trigonal B2 N1 P1 (space group #156) ((0001) plane strained biaxially by +1.5%, remaining dimensions unchanged) was studied in GFN1-xTB (tight binding), where its CBM effective mass equals 0.62 mₑ.
α-Zr₂N₂S (under biaxial strain of +1% in the (0001) plane) was studied in WC, where its CBM effective mass equals 0.44 mₑ.
Experiment gives unstrained BP (zincblende, F-43m) an electron mass of 0.67 m_e (300 K). c-BP (under +1.12% shear between [110] and [001]) was studied in PBE+D4 (remark: doubtful), where its CBM effective mass equals 0.31 mₑ.
delta-HAlO₂ (space group #31) (under biaxial strain of +3% in the (001) plane) was studied in PBE+D3(BJ), where its CBM effective mass equals 0.37 mₑ.
Within WC, w-BN (space group P63mc) (+1.5% shear strain between [11-20] and [0001]) is found to have a CBM effective mass of 0.41 mₑ.
As measured, KBr (Fm-3m) has an electron mass of 0.71 m_e (rock salt, polaron mass). Within DFT (PBEsol), rock-salt KBr is found to have a CBM effective mass of 0.37 mₑ.
Within TPSS, fluorite-type HgF₂ (under 1.5 GPa pressure) is found to have a CBM effective mass of 0.30 mₑ.
Within DFT (PBEsol), cubic Al2 S4 Zn1 (space group #227) is found to have a CBM effective mass of 0.41 mₑ.
cubic Cl2 Pb1 (space group #225) was studied in optB88-vdW, where its CBM effective mass equals 0.49 mₑ.
Measurements on unstrained ZnSe (zincblende, F-43m) find an electron mass of 0.14 m_e. Within r²SCAN+D3(BJ), zinc-blende ZnSe (space group F-43m) (-0.75% biaxial strain in the (001) plane) is found to have a CBM effective mass of 0.13 mₑ.
Experimentally, unstrained InP (F-43m) has an electron mass of 0.077 m_e (at Γ). zinc-blende InP (+1.2% [111] uniaxial strain) was studied in PBE+D3(BJ), where its CBM effective mass equals 0.05 mₑ.
Within DFT (PBE), trigonal N2 Sc1 Y1 (space group #156) is found to have a CBM effective mass of 0.71 mₑ.
trigonal ordered In₀.₅Al₀.₅N (space group #156) was studied in PBEsol+D3(BJ), where its CBM effective mass equals 0.14 mₑ.
tetragonal ordered CaTe₀.₅S₀.₅ (space group #123) was studied in DFT-LDA, where its CBM effective mass equals 0.29 mₑ.
trigonal N2 Si1 Zn1 (space group #156) was studied in DFT-LDA, where its CBM effective mass equals 0.25 mₑ.
cubic Se1 Sr1 (space group #225) (in the BaSe lattice) was studied in DFT-LDA, where its CBM effective mass equals 0.19 mₑ.